r2SCAN+rVV10 run on hydroxyl-terminated α-Al2O3(0001) (15.3 μ-OH/nm²), band of the O-H stretch of weakly hydrogen-bonded OH bonded to two Al (2 modes per cell) at the reacting site after the step O-H* + O-MoF5* → (O)2MoF4* + HF (earlier: MoF6 binds at O-H and loses F as HF), simulation cell of 1.4 nm² (remark: the product may have lower forms) finished: bond length averaged over the stretching bonds = 0.962 Å, longitudinal Cartesian force constant between the bonded atoms = 49.2 eV/Å², length of the H···F hydrogen bond = 2.24 Å
rev-vdW-DF2 run on Ge(100)-(2×1) with 0.5 ML OH and 0.5 ML H (one of each on every dimer, OH all on one side of the row), band of the C-H stretch of CH2 bonded to C and N (the higher in wavenumber of 2 such; one mode per cell) at the reacting site after the step O-H* + Hf(NEtMe)4 → O-Hf(NEtMe)3* + HNEtMe, simulation cell of 1.3 nm² (remark: the product may have lower forms) finished: bond length averaged over the stretching bonds = 1.106 Å
rev-vdW-DF2 run on OH-terminated amorphous SiO2 (4.1 OH nm⁻²), band of the Si-O stretch of O bonded to two Si (mixed with the O-Si stretch of SiH3 bonded to O; one mode per cell) at the reacting site after the step O-H* + SiH3(NiPr2) → O-SiH3* + HNiPr2, simulation cell of 1.5 nm² (remark: one small patch, and a learned potential made the glass; the product may have lower forms) finished: bond length averaged over the stretching bonds = 1.622 Å
r2SCAN+rVV10 run on otherwise H-covered Si(110), band of the symmetric Si-H stretch of SiH2 bonded to Cl and Ge (one mode per cell) at the reacting site after the step SiH2Cl2(g) → SiH2Cl* + Cl* (at two bonded surface atoms (bare Ge and bare Ge)), 1.3 nm² cell (remark: the product may have lower forms) finished: bond length averaged over the stretching bonds = 1.481 Å, longitudinal Cartesian force constant between the bonded atoms = 17.1 eV/Å²
r2SCAN+rVV10 run on bare Co(0001) surface, band of the antisymmetric C-H stretch of CH3 bonded to C (2 modes per cell) at the reacting site after the step EtSH → SEt* + H* (EtSH dissociates at a bond to H), simulation cell of 0.8 nm² (remark: the product may have lower forms) finished: bond length averaged over the stretching bonds = 1.094 Å, longitudinal Cartesian force constant between the bonded atoms = 29.6 eV/Å²
r2SCAN+rVV10 run on fluorinated monoclinic HfO2(-111), with 18.3 F per nm², band of the antisymmetric Hf-F stretch of F bonded to three Hf (mixed with the Hf-F stretch of F bonded to two Hf; 3 modes per cell), 1.3 nm² cell finished: bond length averaged over the stretching bonds = 2.175 Å, longitudinal Cartesian force constant between the bonded atoms = 6.4 eV/Å², relative weight of the specified vibration in the band = 50 %
r2SCAN+rVV10 run on hydroxylated MgO(111), with 13.1 bridging OH per nm², band of the Hf-O stretch of O bonded to Hf and three Mg (mixed with the skeletal bend at Mg bonded to six O; bend of OH bonded to three Mg; one mode per cell) at the reacting site after the step O-H* + HfCl4 → O-HfCl3* + HCl, simulation cell of 0.9 nm² (remark: the product may have lower forms) finished: bond length averaged over the stretching bonds = 1.930 Å, longitudinal Cartesian force constant between the bonded atoms = 19.7 eV/Å², relative weight of the specified vibration in the band = 46 %
rev-vdW-DF2 run on hydroxylated bixbyite In2O3(111) surface with 3.4 bridging OH/nm², band of the antisymmetric C-H stretch of CH3 bonded to Si (6 modes per cell) at the reacting site after the step O-H* + SiMe3(NMe2) → O-SiMe3* + HNMe2, simulation cell of 1.8 nm² (remark: the product may have lower forms) finished: bond length averaged over the stretching bonds = 1.104 Å
rev-vdW-DF2 run on β-Si3N4(0001) with NH2 and NH coverages of 6.0 and 6.0 nm⁻², band of the antisymmetric N-H stretch of weakly hydrogen-bonded NH2 bonded to Si (one mode per cell) at the reacting site after the step N-H* + SiMe2(NMe2)2 → N-SiMe2(NMe2)* + HNMe2, simulation cell of 1.5 nm² (remark: the product may have lower forms) finished: bond length averaged over the stretching bonds = 1.018 Å
DFT-PBEsol run on bare AlN(10-10), band of the Mo-O stretch of O bonded to Mo (one mode per cell) at the reacting site after the step MoO2Cl2 → MoO2Cl* + Cl*, 0.9 nm² cell (remark: the product may have lower forms) finished: bond length averaged over the stretching bonds = 1.679 Å
r2SCAN+rVV10 run on clean GaN(10-10), band of the O-H stretch of OH bonded to Ga (one mode per cell) at the reacting site after the step H2O(g) → OH* + H* (at two bonded surface atoms (bare Ga and bare N)), simulation cell of 1.3 nm² (remark: the product may have lower forms) finished: bond length averaged over the stretching bonds = 0.965 Å, longitudinal Cartesian force constant between the bonded atoms = 48.6 eV/Å²
DFT-PBEsol run on bare Mo(110) surface, band of the Ti-Cl stretch of Cl bonded to Mo and Ti (one mode per cell) at the reacting site after the step TiCl4 → TiCl3* + Cl*, simulation cell of 1.1 nm² (remark: the product may have lower forms) finished: bond length averaged over the stretching bonds = 2.309 Å
rev-vdW-DF2 run on clean Si0.75Ge0.25(001)-2×1, band of the Si-Si stretch of SiH2 bonded to two Si (mixed with the motion of the slab's own bonds; Si-Si stretch of SiH2 bonded to Si; one mode per cell) at the reacting site after the step Si2H6(g) → Si2H5* + H* (at the two atoms of one dimer (bare Si and bare Si)), simulation cell of 2.4 nm² (remark: the product may have lower forms) finished: bond length averaged over the stretching bonds = 2.353 Å
r2SCAN+rVV10 run on bare Cu(111), band of the symmetric Cu-N stretch of NH bonded to C and two Cu (one mode per cell) at the reacting site after the step aniline → NHPh* + H* (aniline dissociates at a bond to H), 0.9 nm² cell (remark: the product may have lower forms) finished: bond length averaged over the stretching bonds = 2.050 Å, longitudinal Cartesian force constant between the bonded atoms = 3.4 eV/Å², relative weight of the specified vibration in the band = 50 %
r2SCAN+rVV10 run on amorphous Si2N2O surface terminated with 1.7 NH2, 3.4 OH and 3.4 NH groups per nm², band of the N-H stretch of hydrogen-bonded NH bonded to two Si (the lower in wavenumber of 2 such; one mode per cell), simulation cell of 1.2 nm² (remark: one small patch, and a learned potential made the glass) finished: bond length averaged over the stretching bonds = 1.019 Å, longitudinal Cartesian force constant between the bonded atoms = 38.7 eV/Å², length of the H···N hydrogen bond = 2.09 Å